compound, system, functional, remark, out-of-plane IR intensity per cell [km/mol]
bare Ru(0001), "band of the N-H stretch of NH bonded to three Ru (one mode per cell) at the reacting site after the step NH2* → NH* + H* (earlier: NH2 is adsorbed alone), 1.0 nm² cell", r2SCAN+rVV10, not checked against measurements; the product may have lower forms, 24